First-principles data

Q: What does rev-vdW-DF2 give for gaseous ZnC7H16O, the monomer of Zn4(OCH2tBu)4(Et)4 (from the crystal, s.g. P42/n, 2 f.u./primitive cell)?
A: The lowest harmonic vibrational frequency is 11 cm-1.

Task: estimate the rev-vdW-DF2 result for gaseous Fe2(C4H14NSi2)4 (C4H14NSi2 has SMILES C[SiH](C)[N-][SiH](C)C) (from the P1̄ structure with 1 formula unit per primitive unit cell) (remark: the crystal's bond lengths may be wrong, to judge by measurements).
Answer: lowest harmonic vibrational frequency 19 cm-1

Q: What does rev-vdW-DF2 give for gaseous Ba(C5Me5)2(thf)2 (from the crystal, s.g. C2/c, 4 f.u./primitive cell)?
A: The lowest harmonic vibrational frequency is 15 cm-1.